orthorhombic Fe₃Pd₁₃ (Amm2) by r²SCAN → net spin moment 0.90 Bohr magnetons per atom
orthorhombic ZrPdGa₂ (Pnma) by r²SCAN → net spin moment 0.00 Bohr magnetons per atom
orthorhombic MgIrGa (I2₁2₁2₁) by r²SCAN → net spin moment 0.00 Bohr magnetons per atom
trigonal ScInTe₃ (P3m1) by r2SCAN+rVV10 → net spin moment 0.00 Bohr magnetons per atom
rhombohedral LiCu₃S₃ (R-3) by r²SCAN → net spin moment 0.00 Bohr magnetons per atom
rhombohedral MgC₂S₂O₆F₆ (R-3) by r2SCAN+rVV10 → net spin moment 0.00 Bohr magnetons per atom
cubic Zr₃Al₃C (Fd-3m) by r²SCAN → net spin moment 0.00 Bohr magnetons per atom
cubic Ti₃Mn (Fm-3m) by r²SCAN → net spin moment 0.32 Bohr magnetons per atom
Ca2MoO4 (Pbca) by r²SCAN → net spin moment 0.00 Bohr magnetons per atom
monoclinic Pb₇AlTi₈O₂₄ (Cm) by B3LYP → net spin moment 0.00 Bohr magnetons per atom
ikunolite (Bi₄S₃) by optB86b-vdW → net spin moment 0.00 Bohr magnetons per atom
Mg5TeSe4 (I-4) by r²SCAN → net spin moment 0.00 Bohr magnetons per atom
trigonal AlGeO₃ (P-31m) by r²SCAN → net spin moment 0.00 Bohr magnetons per atom
monoclinic Ag₂BeSiSe₄ (Pc) by r²SCAN → net spin moment 0.00 Bohr magnetons per atom
Cs12Pb11SnBr24Cl12 (C2/m) by HSEsol → net spin moment 0.00 Bohr magnetons per atom
cubic Yb₂O₃ (Ia-3) by r²SCAN (remark: the magnetic order is undecided) → net spin moment 0.20 Bohr magnetons per atom